Computed values

Q: What does r2SCAN+rVV10 give for ordered InSb₀.₂₅As₀.₇₅ (P4̄3m)?
A: The rigidity modulus is 26 GPa and the Young's modulus is 68 GPa.

Q: What does DFT-HSE06 give for ordered Ga₀.₇₅Al₁.₂₅O₃ (R3)?
A: The ΔH_f is -2.68 eV per atom.